First-principles data

We ran WC on the tetragonal CdZn4Te5 (100) surface [I-4] (19.4 Å slab) and found that its ionisation energy is 5.13 eV.
We ran DFT-HSE06 on the trigonal CsKNaP (10-10) surface [P-3m1] (4.5 Å slab) and found that its ionisation energy is 1.86 eV.